Calculated properties

With r²SCAN+rVV10//rev-vdW-DF2, we obtain for the reaction RuH2(PF3)4(g) + SiH3N(CH3)2(g) → RuSi(s) + 4 PF3(g) + CH3NCH2(g) + 3 H2(g) (remark: this method missed its lab check, putting depositions too far uphill) a ΔE_elec of reaction of 3.32 eV, a Gibbs reaction energy at 200 °C, all gases at 1 bar each of -1.22 eV, a Gibbs reaction energy at 300 °C, all gases at 1 bar each of -2.05 eV and a Gibbs reaction energy at 400 °C, all gases at 1 bar each of -2.88 eV.
Calculations on the aqueous cleavage of the Si-Si bond of Si(OSiH3)(SiH3)(OH)-SiH3 (a cluster model of silicon with oxygen) by HF (3 further explicit waters, etchant at 1 mol/L, an alternative to the lowest path found, associative path) with ωB97M-V/SMD//B3LYP-D4 (remark: this method missed its lab check) yield a Gibbs free energy of activation ΔG‡ at 25 °C for the greatest climb from the reactants or any previously reached minimum of 72.9 kJ mol⁻¹.
With rev-vdW-DF2, we obtain for the reaction Ti(CH3CH(CH3)OH)N* → TiN* + CH3CH(CH3)OH* on N/Ti-terminated TiN(100) (remark: this method missed its lab check) a barrier height from the adsorbed reactant to the transition state of 0.47 eV.
Calculations on an O atom (bonded to 3 In and 1 Zn; 3.77 Å from the defect) at interstitial H (charge +1; as a hydroxyl; nearest metals Zn at 2.7 Å, In at 2.7 Å, In at 2.9 Å, Zn at 3.0 Å and In at 3.2 Å) in amorphous In-Zn-O with In:Zn = 2:1 with r2SCAN (remark: such values missed their lab check; a learned potential made the glass) yield a ¹⁷O quadrupole coupling constant (C_Q) of 2.66 MHz and an EFG asymmetry parameter η of 0.62.
Calculations on vacancy-mediated Pt diffusion in TiC in Fm-3m (on the C sublattice, in a pair with one C vacancy) with optB86b-vdW on r²SCAN geometries (remark: the same calculation in r2SCAN missed its lab check) yield an activation energy for diffusion with a frozen-in vacancy concentration of 2.52 eV.
Calculations on vacancy-mediated Al diffusion in ZrB2 in P6/mmm (on the Zr sublattice, in a pair with one Zr vacancy) with RPBE on r²SCAN geometries (remark: the same calculation in r2SCAN missed its lab check; may not be converged with the cell's size) yield an activation energy for diffusion with a frozen-in vacancy concentration of 4.74 eV.
Calculations on a (101) superlattice of rutile TiO2 and ZrO2 (2 and 1 cation planes in turn, stress-free, space group P21/c) with r²SCAN+rVV10 (remark: not checked against measurements; the rutile cell can't hold a distortion that may lower it) yield a proportion of the valence band edge derived from oxygen states of 0.98, a Ti character of the CBM of 0.92 and an O character of the CBM of 0.05.
Calculations on S(O)2(OH)(OOH) + GeH2(SiH3)2 → H2SO4 + GeH2(SiH3)(OSiH3) (in water) (undissociated solutes at 1 mol L⁻¹ in pure water, no explicit solvent molecules) with ωB97M-V/C-PCM//B3LYP-D4 (remark: checked against only a few measurements) yield a free energy of reaction ΔGr (T = 25 °C) of -437.7 kJ mol⁻¹.
With r²SCAN+rVV10, we obtain for diethyl sulfide adsorbed on methylated a-SiO2 (SiOCH model) with 2.8 Si-CH3 and 1.4 OH per nm² (1.45 nm² surface unit cell) (remark: one patch of a glass that a learned potential made; the slab may have a lower form) a Δμ per cell on adsorption (positive for positive end outward) of 0.00 e Å, an adsorption-energy ZPE correction of 0.03 eV and a harmonic entropy change of adsorption, ΔS_ads(250 °C, 1 bar) of -159 J/(mol K).
Calculations on the aqueous species Ru(CH2N5)(H2O)5⁺ (octahedral, singlet, ligand bound by 1 ring N; ligand, in any protonation state: 5-aminotetrazolate) with B3LYP-D4/C-PCM with no outer waters yield a r(O–H) for the most positive H of 0.972 Å, a ZPE of 473.8 kJ mol⁻¹ and a ligancy of Ru of 6.
With harmonic transition-state theory on RPBE//rev-vdW-DF2, we obtain for the reaction IrF* → Ir* + F* on Ir(211) precovered with 7.3 CO per nm² (1.09 nm² surface supercell) (remark: the layer rearranges into a higher form than its reference, and a lower one may exist; the layer has a lower arrangement that the search missed) a log10(kf/s⁻¹) at 200 °C of 2.7, a log10(kf/s⁻¹) at 300 °C of 4.4 and a log10(kf/s⁻¹) at 400 °C of 5.5.
With r2SCAN, we obtain for (30-32)[1-210] symmetric tilt grain boundary in hcp Zr (remark: not checked against measurements; r2SCAN puts another bulk phase lower; a lower structure may exist; may depend on the cell's size) an interfacial work of separation of 2.94 J/m².
With PBE0-D3(BJ) on r²SCAN+rVV10 geometries, we obtain for the reaction Hf-O + H2O → Hf-OH + H-O of one molecule with one Hf-O bond in amorphous Hf2Si2O5N2 (at one 2.21 Å bond picked for a low transition state, with the attacked Hf bonded to 6 O, and the leaving O to 3 Hf at angles of 99° and 137° to the bond) (remark: not checked against measurements; a learned potential made the glass; other bonds change too; the search is unsure in glasses with a metal) an energy of the pre-reaction complex relative to the gas-phase molecule and the bare glass of -1.67 eV.
Calculations on an isolated neutral N–Fe atom pair (lowest state found, E(AB) − E(A) − E(B)) with scalar-relativistic PBE0 (remark: not checked against measurements) yield a two-body interaction energy at 0.4 Å separation of 746.2 eV, a two-body interaction energy at 0.45 Å separation of 537.5 eV, a two-body interaction energy at 0.5 Å separation of 385.5 eV, a two-body interaction energy at 0.6 Å separation of 195.0 eV, a two-body interaction energy at 0.7 Å separation of 100.6 eV and a two-body interaction energy at 0.8 Å separation of 53.17 eV.
Calculations on an Na atom dissolved interstitially in amorphous Ta3N5 (in charge state +1, EF = (E_VBM + E_CBM)/2, averaged over the most favourable site per cell) with HSE06 on r²SCAN geometries (remark: not checked against measurements; a learned potential made the glass) yield a solution energy relative to a free Na atom of -3.62 eV.
Calculations on the gas-phase dissociative ionization e⁻ + CFBrI2 → CFBrI + I⁺ + 2 e⁻ with r²SCAN-D4//ωB97X-D3(BJ) yield a 0 K thermochemical threshold energy of 12.04 eV.
Calculations on Zn on B's site in zinc-blende BP in F-43m with HSE06 (remark: a further charge may be stable; not checked against measurements) yield an upper limit of the stable charge-state range of 0.00 e and a lowest stable defect charge state of -1 e.
Calculations on gas-phase dissociative attachment (e + NiI(NH2) → NH2 + NiI⁻) with ωB97M-V//ωB97X-D3(BJ) (remark: not checked against measurements; a ground state's spin is unsure) yield a 0 K thermochemical threshold energy of 1.43 eV.
With TASK on r²SCAN geometries, we obtain for Ti-doped SnO2 (P42/mnm, 2.08% of Sn sites substituted, 5.7×10²⁰ cm⁻³) (periodic neutral impurities, r2SCAN lattice of the undoped host, spin-orbit coupling neglected) (remark: not checked against measurements) a mean energy of the lowest Ti d level in the conduction band (above the valence band edge) of 3.41 eV, a bottom of the lowest Ti d level in the conduction band (above the valence band edge) of 3.37 eV, a top of the lowest Ti d level in the conduction band (above the valence band edge) of 3.41 eV, a filling of the lowest Ti d level in the conduction band of 0.0 % and a share on Ti of the lowest Ti d level in the conduction band of 82 %.
Calculations on the gas-phase ligand exchange TiF4 + SiH3N(CH3)2 → Ti(N(CH3)2)F3 + SiH3F with ωB97X-D3(BJ) yield a d(Ti–N) of the new bond in the first product of 1.83 Å, a first-product Mayer bond order for the newly created Ti–N bond of 1.12, a Hirshfeld partial charge on the Ti atom of the first product of 0.70 e, a Si-F bond length in the second product (bond formed by the reaction) of 1.61 Å, a MBO of the newly formed Si–F bond in product 2 of 1.06 and a q_Hirshfeld(Si) in product 2 of 0.43 e.
With HSE06 on r²SCAN geometries, we obtain for a Ga atom (bonded to 4 O; 3.38 Å from the defect) at an O vacancy (charge +2; the missing O was bonded to 1 In and 3 Zn; nearest metals Zn at 1.9 Å, Zn at 2.1 Å, In at 2.6 Å, Zn at 2.9 Å and Ga at 3.3 Å) in a-InGaZnO4 cooled at a rate of 270 × 10¹² K/s (remark: such values missed their lab check; a learned potential made the glass; includes a lasting rearrangement of the glass) a nuclear quadrupole coupling constant C_Q of ⁷¹Ga of 32.8 MHz.
Calculations on the reaction RuCpEt(CO)2 → Ru(C5H5)Et(CO)* + CO* (RuCpEt(CO)2 = dicarbonyl(cyclopentadienyl)(ethyl)ruthenium) at a full inhibitor layer of (dimethylamino)trimethylsilane (bound by SiMe3(NMe2) → SiC5H14N* + ½ H2; 1.9 per nm²), less one molecule per cell, on bare (0001) face of ruthenium (1.57 nm² surface unit cell) with r²SCAN+rVV10 yield a shorter reacting Ru-C distance at the transition state of 2.04 Å, a transition-state Ru-C distance of the reacting pairs, longer of the two of 2.42 Å and a distance between the two reacting ruthenium atoms at the transition state of 2.66 Å.
Calculations on CoHf2P in P21/m (r2SCAN cell and atomic positions, with c > a > b) with PBEsol + Boltzmann transport with a constant mean free path (remark: not checked against measurements) yield an orbital MR (B ⊥ I, Bλ = 100 T nm, three-axis average) of 0.91 %, an orbital MR (B ⊥ I, Bλ = 1000 T nm, three-axis average) of 25 %, an orbital Δρ/ρ (B ∥ I, three-axis average, Bℓ = 100 T nm) of 0.44 % and an orbital Δρ/ρ (B ∥ I, three-axis average, Bℓ = 1000 T nm) of 11 %.
Calculations on interstitial H near the interface of amorphous SiO2 on amorphous InGaZnO4 (model 2) (0.2 Å into the amorphous InGaZnO4 from interface 1, bonded to 1 O at charge +1, bonded to 1 In + 1 Zn at charge -1, Fermi level at the VBM of amorphous InGaZnO4, against H2 molecules) with HISS (remark: one site in one model; not checked against measurements) yield a formation energy (q = -1) of 3.84 eV.